Calculated properties

* Pt(CH3)2(CO)2* → Pt(CH3)2(CO)* + CO* reaction on silicon-terminated PtSi(011) (axes b < a < c): harmonic transition-state theory on RPBE//rev-vdW-DF2 (remark: it probably has a faster way to split) lg(k_fwd/s⁻¹) at 200 °C 6.5, lg(k_fwd/s⁻¹) at 300 °C 7.6, lg(k_fwd/s⁻¹) at 400 °C 8.4, log₁₀(k_−1/s⁻¹), reverse step, per site with θ = 1 for each reacting adsorbate, T = 300 °C 6.0, log10 γ at 300 °C, γ = reaction probability per gas-surface collision -8.8
* N interstitial at the Σ3 (112)[1-10] symmetric tilt grain boundary in CsCl-type NiAl, A = 0.80 nm² per solute: RPBE (remark: not checked against measurements) Rice-Wang strengthening energy per solute atom (positive = strengthening, negative = embrittling), solute in its most stable site on either fracture surface -1.12 eV